First-principles data

The etch step SF6(g) → 2 F (each on 2 Cu) + SF4 (on 1 Cu), where the SF4 is held only through its F, with no bond from its S to the surface (SF6 breaking its S-F bond) on bare Cu(110) (1.08 nm² cell) was studied in r2SCAN+rVV10, where its TS Bader partial charge on the reacting S atom equals 3.48 e and its TS Bader partial charge on the reacting F atom equals -0.62 e.
Within r2SCAN+rVV10, the reaction [C2H4S2]H* + MoCl5 → [C2H4S2]MoCl4* + HCl at a full inhibitor layer of 1,2-ethanedithiol (bound by ethanedithiol + NH2* → C2H5S2* + NH3; 3.4 per nm²), less one molecule per cell, on a-Si3N4 with 4.3 NH2/nm² and 4.3 NH/nm² (slab cell with a surface area of 1.16 nm²) (remark: one patch of a glass that a learned potential made; the reference layer relaxed to a lower form; the slab has a lower form) is found to have a partial charge of the reacting S atom at the transition state from Bader analysis of -0.32 e, a partial charge of the reacting H atom at the transition state from Bader analysis of 0.33 e, a partial charge of the reacting Mo atom at the transition state from Bader analysis of 1.97 e and a partial charge of the reacting Cl atom at the transition state from Bader analysis of -0.47 e.
Within r2SCAN+rVV10, the reaction OH* + EtSH → SEt* + H2O (surface group's replacement) on hydroxylated wz-ZnO(0001) with 5.6 bridging OH per nm² (lateral cell area of 1.08 nm²) (remark: the polar slab has an unscreened field; the saddle covers only a later part of the step) is found to have a QTAIM (Bader) charge of the reacting S atom at the transition state of -0.55 e.
Within r2SCAN+rVV10, the reaction thiophene → C4H4S* (with its ring open) on pristine (100) surface of TiN (slab cell with a surface area of 1.16 nm²) is found to have a partial charge of the reacting S atom at the transition state from Bader analysis of -0.27 e and a partial charge of the reacting C atom at the transition state from Bader analysis of -0.32 e.
Within r2SCAN+rVV10, the reaction [CH3S]* + MoO2Cl2 → Cl* + [CH3S]MoO2Cl at a full inhibitor layer of methanethiol (bound by MeSH → CH3S* + ½ H2; 7.8 per nm²) on Mo(110) (clean surface) (slab cell with a surface area of 1.54 nm²) (remark: an unconfirmed saddle) is found to have a partial charge of the reacting S atom at the transition state from Bader analysis of -0.40 e and a partial charge of the reacting Cl atom at the transition state from Bader analysis of -0.65 e.
Within r2SCAN+rVV10, the reaction C4H9S* + H2O → BuSH + OH* at a full inhibitor layer of butanethiol (bound by BuSH + OH* → C4H9S* + H2O; 3.0 per nm²) on monoclinic ZrO2(-111), hydroxylated (4.5 bridging OH per nm²) (slab cell with a surface area of 1.33 nm²) is found to have a partial charge of the reacting S atom at the transition state from Bader analysis of -0.46 e, a partial charge of the reacting O atom at the transition state from Bader analysis of -1.24 e and a partial charge of the reacting H atom at the transition state from Bader analysis of 0.39 e.